First-principles data

formula, symmetry, functional, result
Sn9Mg2Sr3, Immm, r²SCAN, EFG tensor eigenvalue Vzz for Mg 0.35 ×10²¹ V/m²; EFG asymmetry parameter η at the Mg site 0.44; unsigned quadrupole coupling constant (QCC) of Mg 1.66 MHz; highest ν_NQR(Mg) 0.482 MHz
MgPd6Au2, P42/mnm, r²SCAN, Im ε_inter at ħω = 0.5 eV 89; Im ε_inter at ħω = 0.75 eV 50; Im ε_inter at ħω = 1 eV 37; Im ε_inter at ħω = 1.25 eV 30; Im ε_inter at ħω = 1.5 eV 24; Im ε_inter at ħω = 2 eV 16